DFT results

crystal, space group, method, calculated E_g [eV]
CrCl, I4/mmm, r2SCAN, 0.00
Sr3AsN, #62, HSE06, 1.56